Simulation summary

At the r2SCAN meta-GGA level, Al1 Ga1 N2 (P-4m2, no. 115) (under biaxial strain of +0.8% in the (001) plane) shows a strain normal to the (001) plane of -0.898 %.
At the r2SCAN-L level, Ge1 Ru4 Zn2 Zr1 (P4/mmm, no. 123) shows a density of states within about 0.2 eV of the Fermi level of 0.949 states/eV per atom.